Q: What does DFT-r2SCAN give for BiGeTeO6 (P-31c)?
A: The log moment slope with log volume is 0.01 and the hydrostatic bulk modulus is 139 GPa.

Q: What does DFT-r2SCAN give for Fe3Co4 (R3m)?
A: The log moment slope with log volume is 0.46 and the hydrostatic bulk modulus is 193 GPa.

Task: estimate the r²SCAN+U result for Ni2CoFe3(PO4)6 (R3).
Answer: log moment slope with log volume 1.47 and hydrostatic bulk modulus 116 GPa

Q: What does DFT-r2SCAN give for La8CoAl2 (C2/m)?
A: The log moment slope with log volume is 7.28 and the hydrostatic bulk modulus is 39.9 GPa.

Q: What does DFT-r2SCAN give for Mn3Fe (P4/mmm)?
A: The log moment slope with log volume is 0.68 and the hydrostatic bulk modulus is 89.9 GPa.

Task: estimate the DFT-r2SCAN result for η-carbide-type Ti3Cu3O.
Answer: log moment slope with log volume 2.11 and hydrostatic bulk modulus 168 GPa

Task: estimate the r²SCAN+rVV10 result for La6RuBi2 (P-62m).
Answer: log moment slope with log volume 1.37 and hydrostatic bulk modulus 48.7 GPa

Task: estimate the DFT-r2SCAN result for Co6CuP4 (P-6m2).
Answer: log moment slope with log volume 3.58 and hydrostatic bulk modulus 225 GPa

Q: What does DFT-r2SCAN give for Nb5V (C2/m)?
A: The log moment slope with log volume is 3.35 and the hydrostatic bulk modulus is 161 GPa.

Q: What does DFT-r2SCAN give for Y12Ni6Au (Im-3)?
A: The log moment slope with log volume is 6.79 and the hydrostatic bulk modulus is 56.2 GPa.

Q: What does DFT-r2SCAN give for V4Fe5Al (P4/mmm)?
A: The log moment slope with log volume is 3.77 and the hydrostatic bulk modulus is 109 GPa.

Q: What does DFT-r2SCAN give for ScMnRh2 (P4/mmm)?
A: The log moment slope with log volume is 0.41 and the hydrostatic bulk modulus is 159 GPa.

Task: estimate the r²SCAN+rVV10 result for VBSe3 (R-3).
Answer: log moment slope with log volume 0.70 and hydrostatic bulk modulus 39.2 GPa

Task: estimate the DFT-r2SCAN result for Ba6PdAu (R-3).
Answer: log moment slope with log volume -0.10 and hydrostatic bulk modulus 13.0 GPa

Task: estimate the DFT-r2SCAN result for LaFe2GeP (I4mm).
Answer: log moment slope with log volume 1.00 and hydrostatic bulk modulus 81.6 GPa

Q: What does r²SCAN+rVV10 give for Ba6PS4 (Cmcm)?
A: The log moment slope with log volume is 0.99 and the hydrostatic bulk modulus is 36.8 GPa.

Task: estimate the DFT-r2SCAN result for CuNi2S4 (Fd-3m).
Answer: log moment slope with log volume 1.80 and hydrostatic bulk modulus 110 GPa

Q: What does DFT-r2SCAN give for HfNbMn2 (I4/mmm)?
A: The log moment slope with log volume is 0.75 and the hydrostatic bulk modulus is 115 GPa.

Q: What does DFT-r2SCAN give for Fe3Co5 (P4/mmm)?
A: The log moment slope with log volume is 0.42 and the hydrostatic bulk modulus is 197 GPa.

Q: What does r²SCAN+rVV10 give for MnSnTe2 (R-3m)?
A: The log moment slope with log volume is 0.18 and the hydrostatic bulk modulus is 50.5 GPa.

Task: estimate the DFT-r2SCAN result for Mo3CrB4 (Imm2).
Answer: log moment slope with log volume 3.93 and hydrostatic bulk modulus 292 GPa

Q: What does DFT-r2SCAN give for MnCo2Ga3 (P4/mmm)?
A: The log moment slope with log volume is 2.84 and the hydrostatic bulk modulus is 128 GPa.

Q: What does DFT-r2SCAN give for Y5Cu (P4/mmm)?
A: The log moment slope with log volume is 0.27 and the hydrostatic bulk modulus is 44.5 GPa.

Task: estimate the DFT-r2SCAN result for Fe4Co3Rh (P4/mmm).
Answer: log moment slope with log volume 0.33 and hydrostatic bulk modulus 203 GPa